Calculations on the 99Ru Mössbauer parameters of orthorhombic Nb3Ru5 intermetallic [Cmmm] with DFT-r2SCAN yield a ⟨δ⟩ relative to Ru metal of -0.01 mm/s.

Calculations on the 99Ru Mössbauer spectrum of ZnRu2(NH3)6Br7 [P21/m] with r2SCAN+rVV10 yield a ⟨δ⟩ relative to Ru metal of -0.66 mm/s.

With DFT-r2SCAN, we obtain for the 99Ru Mössbauer parameters of orthorhombic Dy2Ru3Ga9 intermetallic [Cmcm] a ⟨δ⟩ relative to Ru metal of -0.44 mm/s.

Calculations on the 99Ru Mössbauer parameters of tetragonal CrRu3Ga2 intermetallic [P4/mmm] with DFT-r2SCAN yield a ⟨δ⟩ relative to Ru metal of -0.37 mm/s.

With DFT-r2SCAN, we obtain for the 99Ru Mössbauer spectrum of La2Ru5Si4 [Fmmm] a ⟨δ⟩ relative to Ru metal of -0.33 mm/s.

With DFT-r2SCAN, we obtain for the 99Ru Mössbauer parameters of tetragonal strontium cobalt ruthenium silicide (Sr2CoRu3Si4) [P-4m2] a ⟨δ⟩ relative to Ru metal of -0.28 mm/s.

Calculations on the 99Ru Mössbauer parameters of monoclinic Ru2Te3Se [Pm] with r2SCAN+rVV10 yield a ⟨δ⟩ relative to Ru metal of -0.51 mm/s.

With DFT-r2SCAN, we obtain for the 99Ru Mössbauer spectrum of Sr4Ru3O10 [I4/mmm] a ⟨δ⟩ relative to Ru metal of -0.30 mm/s.

With DFT-r2SCAN, we obtain for the 99Ru Mössbauer spectrum of AuRu2O3F6 [Cm] a ⟨δ⟩ relative to Ru metal of 0.02 mm/s.

With DFT-r2SCAN, we obtain for the 99Ru Mössbauer parameters of orthorhombic cesium potassium ruthenium oxide (CsK5Ru2O9) [Pnma] a ⟨δ⟩ relative to Ru metal of 0.42 mm/s.

With DFT-r2SCAN, we obtain for the 99Ru Mössbauer spectrum of HfZr5Ru6 [Immm] a ⟨δ⟩ relative to Ru metal of -0.06 mm/s.

With DFT-r2SCAN, we obtain for the 99Ru Mössbauer parameters of orthorhombic Ta3Ru5 intermetallic [Cmmm] a ⟨δ⟩ relative to Ru metal of -0.03 mm/s.

Calculations on the 99Ru Mössbauer parameters of tetragonal Hf2Ru3Sn intermetallic [P4/mmm] with DFT-r2SCAN yield a ⟨δ⟩ relative to Ru metal of -0.35 mm/s.

With DFT-r2SCAN, we obtain for the 99Ru Mössbauer parameters of rhombohedral V3MnRu4 intermetallic [R-3m] a ⟨δ⟩ relative to Ru metal of 0.02 mm/s.

With DFT-r2SCAN, we obtain for the 99Ru Mössbauer parameters of orthorhombic thorium ruthenium phosphide (ThRu2P2) [Pnma] a ⟨δ⟩ relative to Ru metal of -0.42 mm/s.

With DFT-r2SCAN, we obtain for the 99Ru Mössbauer parameters of tetragonal Sc4Ru5In intermetallic [P4/mmm] a ⟨δ⟩ relative to Ru metal of -0.26 mm/s.

With DFT-r2SCAN, we obtain for the 99Ru Mössbauer parameters of tetragonal Hf2ZrRu3 intermetallic [P4/mmm] a ⟨δ⟩ relative to Ru metal of -0.08 mm/s.

Calculations on the 99Ru Mössbauer parameters of tetragonal Hf5TiRu4 intermetallic [P4/mmm] with DFT-r2SCAN yield a ⟨δ⟩ relative to Ru metal of -0.09 mm/s.

Calculations on the 99Ru Mössbauer parameters of orthorhombic Zr6VRu5 intermetallic [Immm] with DFT-r2SCAN yield a ⟨δ⟩ relative to Ru metal of -0.03 mm/s.

Calculations on the 99Ru Mössbauer spectrum of Hf4MnRu3 [P4/mmm] with DFT-r2SCAN yield a ⟨δ⟩ relative to Ru metal of -0.07 mm/s.

With DFT-r2SCAN, we obtain for the 99Ru Mössbauer parameters of tetragonal zirconium ruthenium boride (Zr3Ru5B2) [P4/mbm] a ⟨δ⟩ relative to Ru metal of -0.16 mm/s.

Calculations on the 99Ru Mössbauer parameters of orthorhombic Sc2Ru3Sn intermetallic [Cmmm] with DFT-r2SCAN yield a ⟨δ⟩ relative to Ru metal of -0.40 mm/s.

Calculations on the 99Ru Mössbauer spectrum of BaCoRuO5 [P-1] with DFT-r2SCAN yield a ⟨δ⟩ relative to Ru metal of 0.04 mm/s.

With DFT-r2SCAN, we obtain for the 99Ru Mössbauer parameters of tetragonal Sc5Ru4Ir intermetallic [P4/mmm] a ⟨δ⟩ relative to Ru metal of -0.12 mm/s.